Calculated properties

Crystal	Symmetry	Case	Theory	Result
orthorhombic MoTiZr<sub>2</sub>Ge<sub>2</sub>	Immm	-	a learned potential, harmonic, on a structure that the potential relaxed and DFT didn't	wavenumber of the lowest-lying q = 0 optical phonon computed with an ML potential (negative for an unstable mode) 119 cm^-1; highest Γ-point phonon frequency without LO-TO splitting (machine-learning potential) 310 cm^-1; lowest phonon frequency at cell-doubling wavevectors from a machine-learning potential (negative if imaginary) 63 cm^-1; MLIP minimum phonon frequency ω<sub>min</sub> (negative if imaginary, otherwise 0) 0 cm^-1; upper limit of the phonon spectrum predicted by an ML potential 315 cm^-1; ⟨ω<sub>ph</sub>⟩ (ML potential) 197 cm^-1
monoclinic MgSb<sub>2</sub>Se<sub>4</sub>	C2/m	-	a learned potential, harmonic, on a structure that the potential relaxed and DFT didn't	wavenumber of the lowest-lying q = 0 optical phonon computed with an ML potential (negative for an unstable mode) 12 cm^-1; highest Γ-point phonon frequency without LO-TO splitting (machine-learning potential) 282 cm^-1; lowest phonon frequency at cell-doubling wavevectors from a machine-learning potential (negative if imaginary) 8 cm^-1; MLIP minimum phonon frequency ω<sub>min</sub> (negative if imaginary, otherwise 0) 0 cm^-1; upper limit of the phonon spectrum predicted by an ML potential 297 cm^-1; ⟨ω<sub>ph</sub>⟩ (ML potential) 137 cm^-1
Os3SiTe3	P63/m	element: Te	a learned potential, harmonic, on a structure that the potential relaxed and DFT didn't	wavenumber of the lowest-lying q = 0 optical phonon computed with an ML potential (negative for an unstable mode) 31 cm^-1; highest Γ-point phonon frequency without LO-TO splitting (machine-learning potential) 429 cm^-1; lowest phonon frequency at cell-doubling wavevectors from a machine-learning potential (negative if imaginary) -15 cm^-1; MLIP minimum phonon frequency ω<sub>min</sub> (negative if imaginary, otherwise 0) -15 cm^-1; upper limit of the phonon spectrum predicted by an ML potential 429 cm^-1
tetragonal In<sub>5</sub>Hf<sub>2</sub>	P4/mbm	-	a learned potential, harmonic, on a structure that the potential relaxed and DFT didn't	wavenumber of the lowest-lying q = 0 optical phonon computed with an ML potential (negative for an unstable mode) 50 cm^-1; highest Γ-point phonon frequency without LO-TO splitting (machine-learning potential) 179 cm^-1; lowest phonon frequency at cell-doubling wavevectors from a machine-learning potential (negative if imaginary) 33 cm^-1; MLIP minimum phonon frequency ω<sub>min</sub> (negative if imaginary, otherwise 0) 0 cm^-1; upper limit of the phonon spectrum predicted by an ML potential 179 cm^-1; ⟨ω<sub>ph</sub>⟩ (ML potential) 111 cm^-1
Tl2AgCuS2	Pccm	element: Cu	a learned potential, harmonic, on a structure that the potential relaxed and DFT didn't	wavenumber of the lowest-lying q = 0 optical phonon computed with an ML potential (negative for an unstable mode) 36 cm^-1; highest Γ-point phonon frequency without LO-TO splitting (machine-learning potential) 256 cm^-1; lowest phonon frequency at cell-doubling wavevectors from a machine-learning potential (negative if imaginary) 14 cm^-1; MLIP minimum phonon frequency ω<sub>min</sub> (negative if imaginary, otherwise 0) 0 cm^-1; upper limit of the phonon spectrum predicted by an ML potential 256 cm^-1; ⟨ω<sub>ph</sub>⟩ (ML potential) 106 cm^-1
hexagonal ordered KBaSb<sub>0.5</sub>As<sub>0.5</sub>	P-6m2	element: Ba	PET-OMAD, harmonic (on a structure that the potential relaxed and DFT didn't)	wavenumber of the lowest-lying q = 0 optical phonon computed with an ML potential (negative for an unstable mode) 48 cm^-1; highest Γ-point phonon frequency without LO-TO splitting (machine-learning potential) 135 cm^-1; lowest phonon frequency at cell-doubling wavevectors from a machine-learning potential (negative if imaginary) 28 cm^-1; MLIP minimum phonon frequency ω<sub>min</sub> (negative if imaginary, otherwise 0) 0 cm^-1; upper limit of the phonon spectrum predicted by an ML potential 152 cm^-1; ⟨ω<sub>ph</sub>⟩ (ML potential) 88 cm^-1
tetragonal IrRhNaAs<sub>2</sub>	I-4m2	element: Na	PET-MAD, harmonic, on a structure that the potential relaxed and DFT didn't	wavenumber of the lowest-lying q = 0 optical phonon computed with an ML potential (negative for an unstable mode) 96 cm^-1; highest Γ-point phonon frequency without LO-TO splitting (machine-learning potential) 249 cm^-1; lowest phonon frequency at cell-doubling wavevectors from a machine-learning potential (negative if imaginary) 5 cm^-1; MLIP minimum phonon frequency ω<sub>min</sub> (negative if imaginary, otherwise 0) 0 cm^-1; upper limit of the phonon spectrum predicted by an ML potential 261 cm^-1; ⟨ω<sub>ph</sub>⟩ (ML potential) 151 cm^-1
orthorhombic SnIrTa	Pnma	element: Sn	a learned potential, harmonic, on a structure that the potential relaxed and DFT didn't	wavenumber of the lowest-lying q = 0 optical phonon computed with an ML potential (negative for an unstable mode) 40 cm^-1; highest Γ-point phonon frequency without LO-TO splitting (machine-learning potential) 221 cm^-1; lowest phonon frequency at cell-doubling wavevectors from a machine-learning potential (negative if imaginary) 25 cm^-1; MLIP minimum phonon frequency ω<sub>min</sub> (negative if imaginary, otherwise 0) 0 cm^-1; upper limit of the phonon spectrum predicted by an ML potential 222 cm^-1; ⟨ω<sub>ph</sub>⟩ (ML potential) 134 cm^-1
K3NaCuO2Br	Ama2	-	a learned potential, harmonic, on a structure that the potential relaxed and DFT didn't	wavenumber of the lowest-lying q = 0 optical phonon computed with an ML potential (negative for an unstable mode) 43 cm^-1; highest Γ-point phonon frequency without LO-TO splitting (machine-learning potential) 622 cm^-1; lowest phonon frequency at cell-doubling wavevectors from a machine-learning potential (negative if imaginary) -46 cm^-1; MLIP minimum phonon frequency ω<sub>min</sub> (negative if imaginary, otherwise 0) -46 cm^-1; upper limit of the phonon spectrum predicted by an ML potential 671 cm^-1
LiZr2TcIn2	P4/mmm	-	a learned potential, harmonic, on a structure that the potential relaxed and DFT didn't	wavenumber of the lowest-lying q = 0 optical phonon computed with an ML potential (negative for an unstable mode) 67 cm^-1; highest Γ-point phonon frequency without LO-TO splitting (machine-learning potential) 327 cm^-1; lowest phonon frequency at cell-doubling wavevectors from a machine-learning potential (negative if imaginary) 26 cm^-1; MLIP minimum phonon frequency ω<sub>min</sub> (negative if imaginary, otherwise 0) 0 cm^-1; upper limit of the phonon spectrum predicted by an ML potential 342 cm^-1; ⟨ω<sub>ph</sub>⟩ (ML potential) 165 cm^-1
orthorhombic Be<sub>3</sub>IrNiCo	Cmcm	element: Ni	a learned potential, harmonic, on a structure that the potential relaxed and DFT didn't	wavenumber of the lowest-lying q = 0 optical phonon computed with an ML potential (negative for an unstable mode) 103 cm^-1; highest Γ-point phonon frequency without LO-TO splitting (machine-learning potential) 574 cm^-1; lowest phonon frequency at cell-doubling wavevectors from a machine-learning potential (negative if imaginary) 71 cm^-1; MLIP minimum phonon frequency ω<sub>min</sub> (negative if imaginary, otherwise 0) 0 cm^-1; upper limit of the phonon spectrum predicted by an ML potential 578 cm^-1; ⟨ω<sub>ph</sub>⟩ (ML potential) 332 cm^-1
monoclinic NaRbSiO<sub>3</sub>	P2<sub>1</sub>	-	a learned potential, harmonic, on a structure that the potential relaxed and DFT didn't	wavenumber of the lowest-lying q = 0 optical phonon computed with an ML potential (negative for an unstable mode) 45 cm^-1; highest Γ-point phonon frequency without LO-TO splitting (machine-learning potential) 1051 cm^-1; lowest phonon frequency at cell-doubling wavevectors from a machine-learning potential (negative if imaginary) 33 cm^-1; MLIP minimum phonon frequency ω<sub>min</sub> (negative if imaginary, otherwise 0) 0 cm^-1; upper limit of the phonon spectrum predicted by an ML potential 1113 cm^-1; ⟨ω<sub>ph</sub>⟩ (ML potential) 379 cm^-1